DFT results

Ru occupying Al sites at a symmetric tilt boundary in CsCl-type RuAl (Σ = 5, boundary plane (210), tilt axis [001]), 0.84 solutes per nm² of boundary; GGA-PBEsol (remark: the functionals differ on the solute's moment); Ru impurity moment 0.00 Bohr magnetons